Calculated properties

[DFT (r2SCAN)] Sr3Al2F12 (100) surface (Ia-3d): valence band maximum below the vacuum level = 8.10 eV
[r2SCAN+rVV10] Cs2ScHfO3N (001) surface (P2_1/m): valence band maximum below the vacuum level = 2.54 eV
[DFT (r2SCAN)] BaTi3O7 (40-1) surface (C2/m): valence band maximum below the vacuum level = 7.19 eV
[DFT (r2SCAN)] Ba2Si2Te (311) surface (Fd-3m): valence band maximum below the vacuum level = 3.84 eV
[DFT (r2SCAN)] TiSi2O6 (C2/c), (101) surface: valence band maximum below the vacuum level = 8.36 eV
[r2SCAN+U+rVV10] α-Cu3V2O8 (P-1), (001) surface: valence band maximum below the vacuum level = 7.27 eV
[r2SCAN+U+rVV10] AgNiF6 (011) surface (P-1): valence band maximum below the vacuum level = 9.21 eV
[DFT (r2SCAN)] In3RhO6 (111) surface (Ia-3): valence band maximum below the vacuum level = 5.06 eV
[r2SCAN+rVV10] K2SeCl4 (101) surface (I4/mmm): valence band maximum below the vacuum level = 5.57 eV
[r2SCAN+rVV10] FeTa2O6 (110) surface (P4_2/mnm): valence band maximum below the vacuum level = 4.75 eV
[DFT (r2SCAN)] Zn4PdO6 (110) surface (C2/m): valence band maximum below the vacuum level = 5.99 eV
[r2SCAN+rVV10] PrRhTe (110) surface (F-43m) (remark: 4f levels left out): valence band maximum below the vacuum level = 3.38 eV